Simulation summary

[r²SCAN] Zr4Ru3Ir (space group Pmmm, orthorhombic): stiffness matrix element C11 = 291 GPa, stiffness matrix element C12 = 147 GPa, stiffness matrix element C13 = 146 GPa, stiffness matrix element C22 = 287 GPa, stiffness matrix element C23 = 154 GPa, stiffness matrix element C33 = 287 GPa
[r2SCAN+rVV10] ThSe3 (space group P21/m, monoclinic): stiffness matrix element C44 = 16.1 GPa, stiffness matrix element C55 = 8.9 GPa, stiffness matrix element C66 = 18.6 GPa, stiffness matrix element C15 = 0.7 GPa, stiffness matrix element C25 = 1.4 GPa, stiffness matrix element C35 = 2.4 GPa
[r²SCAN] MoPd4Pt4 (space group I4/mmm, tetragonal): stiffness matrix element C11 = 363 GPa, stiffness matrix element C12 = 161 GPa, stiffness matrix element C13 = 208 GPa, stiffness matrix element C33 = 315 GPa, stiffness matrix element C44 = 109 GPa, stiffness matrix element C66 = 58.1 GPa
[r²SCAN] Cu3VSeS3 (space group R3m, rhombohedral): stiffness matrix element C11 = 77.8 GPa, stiffness matrix element C12 = 25.0 GPa, stiffness matrix element C13 = 31.5 GPa, stiffness matrix element C33 = 75.5 GPa, stiffness matrix element C44 = 33.0 GPa, stiffness matrix element C14 = 7.1 GPa
[r²SCAN] Co2Ni8Zn (space group C2/m, monoclinic): stiffness matrix element C46 = -8.7 GPa
[r²SCAN] WAl2 (space group Cmcm): stiffness matrix element C11 = 282 GPa, stiffness matrix element C12 = 103 GPa, stiffness matrix element C13 = 171 GPa, stiffness matrix element C22 = 297 GPa, stiffness matrix element C23 = 75.8 GPa, stiffness matrix element C33 = 267 GPa
[r²SCAN] Fe2Pd5Pt5 (space group C2/m): stiffness matrix element C11 = 286 GPa, stiffness matrix element C12 = 186 GPa, stiffness matrix element C13 = 178 GPa, stiffness matrix element C22 = 278 GPa, stiffness matrix element C23 = 190 GPa, stiffness matrix element C33 = 278 GPa
[r2SCAN+rVV10] Y5TeSe4 (space group C2/m, monoclinic): stiffness matrix element C44 = 31.7 GPa, stiffness matrix element C55 = 48.7 GPa, stiffness matrix element C66 = 75.6 GPa, stiffness matrix element C15 = -12.0 GPa, stiffness matrix element C25 = -27.5 GPa, stiffness matrix element C35 = 40.3 GPa
[r²SCAN] Sc3AlO (space group Cmmm, orthorhombic): stiffness matrix element C44 = 74.8 GPa, stiffness matrix element C55 = 82.1 GPa, stiffness matrix element C66 = 47.2 GPa
[r²SCAN] HfTaPt4 (space group C2/m, monoclinic): stiffness matrix element C11 = 374 GPa, stiffness matrix element C12 = 178 GPa, stiffness matrix element C13 = 167 GPa, stiffness matrix element C22 = 297 GPa, stiffness matrix element C23 = 221 GPa, stiffness matrix element C33 = 313 GPa
[r2SCAN+rVV10] C13H7Cl3O3 (space group P-1, triclinic): stiffness matrix element C45 = -1.5 GPa, stiffness matrix element C46 = -1.5 GPa, stiffness matrix element C56 = -0.9 GPa
[r²SCAN] ZnTiO3 (space group Cmc21): stiffness matrix element C44 = 50.8 GPa, stiffness matrix element C55 = 71.9 GPa, stiffness matrix element C66 = 55.1 GPa
[r²SCAN] InTa2Se2S2 (space group Imm2, orthorhombic): stiffness matrix element C11 = 152 GPa, stiffness matrix element C12 = 13.8 GPa, stiffness matrix element C13 = 42.7 GPa, stiffness matrix element C22 = 65.1 GPa, stiffness matrix element C23 = 7.4 GPa, stiffness matrix element C33 = 147 GPa
[r²SCAN] Bi2Mo3O12 (space group C2/c, monoclinic): stiffness matrix element C44 = 26.7 GPa, stiffness matrix element C55 = 17.1 GPa, stiffness matrix element C66 = 33.3 GPa, stiffness matrix element C15 = -7.9 GPa, stiffness matrix element C25 = -3.9 GPa, stiffness matrix element C35 = -13.2 GPa
[r²SCAN] Sr2Rh2Si (space group C2/c, monoclinic): stiffness matrix element C46 = 5.2 GPa
[r²SCAN] BaAu4In2 (space group I4/mmm, tetragonal): stiffness matrix element C11 = 124 GPa, stiffness matrix element C12 = 58.6 GPa, stiffness matrix element C13 = 47.2 GPa, stiffness matrix element C33 = 113 GPa, stiffness matrix element C44 = 10.9 GPa, stiffness matrix element C66 = 14.5 GPa